DFT results

SiSO in I212121 was studied in r2SCAN (remark: doubtful: the cell and its end members may not have kept one structure), where its ΔH_mix relative to SiS2 (I-42d) and SiO2 (I-42d) equals 96.78 meV per atom.
Within PBEsol, Co2Al3 in P-3m1 (remark: without LO-TO splitting) is found to have a top zone-centre optical mode of 392 cm⁻¹.